Computed values

According to r2SCAN, Ca migration by the interstitial mechanism in monoclinic HfO2 (space group P21/c) (path: the lowest for long-range travel within one plane, charge +2) (remark: a rival form or path lies close; it may have changed its form; not checked against measurements) has an activation energy for migration under -2% biaxial strain in the (001) plane of 2.391 eV. At the r2SCAN+rVV10 level, Ga-doped polar orthorhombic Hf0.5Zr0.5O2 (Pca2₁) with Ga on 6.25% of cation sites and charge-compensating vacancies on 1.56% of O sites ((111) film at +2% biaxial strain, one quasi-random Hf15Zr15Ga2O63 cell, single domain, axis 1 the long one and 3 along the polarization as counted from fluorite) (remark: not checked against measurements; functionals disagree widely) shows a d33,eff of a clamped film along the film normal of -0.47 pm/V.